Computed values

DFT-LDA gives a freestanding sheet of manganese disulfide (two layers, parallel, S over Mn) a DOS near EF (about ±0.2 eV) of 0.523 states/eV per atom, a spin polarization near EF of -17.65 % and a largest local spin magnetic moment μ_spin of 2.602 μ_B. DFT-LDA gives a freestanding sheet of tantalum(IV) sulfide a DOS near EF (about ±0.2 eV) of 0.751 states/eV per atom. DFT-LDA gives a sheet of NbS2 (two layers, turned 180°, S over S) a DOS near EF (about ±0.2 eV) of 0.844 states/eV per atom. PBE+D3(BJ) gives a freestanding sheet of HfSeTe (two layers, parallel, Te over Te) a DOS near EF (about ±0.2 eV) of 0.217 states/eV per atom and an interlayer binding energy of the bilayer of 0.441 J m-2. PBE+D3(BJ) predicts that a freestanding sheet of SnSeTe (two layers, parallel, Te over Se) has a DOS near EF (about ±0.2 eV) of 0.413 states/eV per atom and an interlayer binding energy of the bilayer of 0.233 J m-2. rev-vdW-DF2 predicts that a sheet of MgSiS3 (two layers, parallel, S over S) has a DOS near EF (about ±0.2 eV) of 0.326 states/eV per atom and an interlayer binding energy of the bilayer of 0.303 J m-2. r2SCAN+D3(BJ) predicts that a freestanding sheet of gallium antimonide (two layers, parallel, Sb over Sb) has a DOS near EF (about ±0.2 eV) of 0.391 states/eV per atom and an interlayer binding energy of the bilayer of 0.351 J m-2. DFT-LDA predicts that a freestanding sheet of InBiPBr (two layers, turned 180°, Bi over P) (remark: doubtful) has a DOS near EF (about ±0.2 eV) of 0.192 states/eV per atom. PBE+D3(BJ) gives a sheet of NbSe2 (two layers, turned 180°, Se over Se) a DOS near EF (about ±0.2 eV) of 0.888 states/eV per atom and an interlayer binding energy of the bilayer of 0.400 J m-2. PW91 predicts that a freestanding sheet of cobalt ditelluride (two layers, turned 180°, Te over Te) has a DOS near EF (about ±0.2 eV) of 0.601 states/eV per atom. DFT-LDA gives a freestanding sheet of tin ditelluride (two layers, turned 180°, Te over Sn) (remark: doubtful) a DOS near EF (about ±0.2 eV) of 0.531 states/eV per atom. PBE+D3(BJ) predicts that a freestanding sheet of vanadium disulfide (two layers, turned 180°, S over a hollow) has a DOS near EF (about ±0.2 eV) of 0.411 states/eV per atom, a spin polarization near EF of -25.19 %, a largest local spin magnetic moment μ_spin of 0.788 μ_B and an interlayer binding energy of the bilayer of 0.579 J m-2.